Simulation summary

Ca3Ga4Si2 [#12]; DFT-r2SCAN; number of electrons in occupied 4s states per Ga atom 1.2; barycentre of the filled part of the Ga 4s band referenced to the Fermi energy -6.77 eV; number of electrons in occupied 4p states per Ga atom 2.6; barycentre of the filled part of the Ga 4p band referenced to the Fermi energy -3.11 eV; number of electrons in occupied 3p states per Si atom 3.2; barycentre of the filled part of the Si 3p band referenced to the Fermi energy -3.39 eV